| Formula | Symmetry | experimental value | Method | Share of the lattice thermal conductivity that is tunnelling between modes in r2SCAN at 300 K [%] | Ratio of the best direction's lattice thermal conductivity to the worst's at 300 K by the Boltzmann equation in r2SCAN | Lattice thermal conductivity in its worst direction at 300 K by the Boltzmann equation in r2SCAN [W/(m K)] | Mean width of the phonons, as a share of their frequency, in r2SCAN at 300 K [%] | Mean lattice thermal conductivity at 300 K by the Boltzmann equation in r2SCAN [W/(m K)] |
|---|---|---|---|---|---|---|---|---|
| Cu2MgGeSeS3 | Cm | - | Boltzmann equation in r2SCAN | 2.60 | 1.13 | 5.08 | 2.9 | 5.40 |
| scheelite WCaO4 | - | thermal conductivity = 4.6 W/(m K) (single crystal) | Boltzmann equation in r2SCAN | 12.76 | 1.11 | 2.64 | 2.7 | 2.83 |
| orthorhombic ZnSiN2 | Pna21 | - | Boltzmann equation in r2SCAN | 0.41 | 1.19 | 50.73 | 0.8 | 54.38 |
| Ca2OSe | Pmmn, no. 59 | - | Boltzmann equation in r2SCAN | 3.57 | 2.01 | 4.10 | 1.5 | 5.90 |